Computed values

According to r2SCANh, Zn16Al16O15N16S [Cm, monoclinic] has a net moment of 0.00 μB/atom.
At the r2SCAN level, Ag2SiS3 [Cmc21] shows a net moment of 0.00 μB/atom.
At the r2SCAN level, GdCo2B2 [I4/mmm, tetragonal] (remark: the magnetic order is undecided) shows a net moment of 1.41 μB/atom. Experimentally, it has a saturation moment per atom of 1.4 μB (single crystal).
At the r2SCAN level, Ce2Mn2Co15 [R-3m] shows a net moment of 1.53 μB/atom.
At the r2SCAN level, ScCu4P2 [P42/mnm] shows a net moment of 0.00 μB/atom.
At the r2SCAN+rVV10 level, CaGeSe2 [Pm] shows a net moment of 0.00 μB/atom.
According to r2SCAN+rVV10, PtHf6Mo11O48 [Cm, monoclinic] has a net moment of 0.00 μB/atom.
According to r2SCAN+rVV10, Ca3Tl5 [Cmcm, orthorhombic] has a net moment of 0.00 μB/atom.
At the r2SCAN level, ScMo [Pmma, orthorhombic] shows a net moment of 0.00 μB/atom.
According to r2SCAN+rVV10, Sc2InS [R-3m, rhombohedral] has a net moment of 0.00 μB/atom.
At the r2SCAN level, Ca2Rh3Si5 [C2/c] shows a net moment of 0.00 μB/atom.
According to r2SCAN, Bi2O2Te (bismuth oxytelluride) [I4/mmm, tetragonal] has a net moment of 0.00 μB/atom.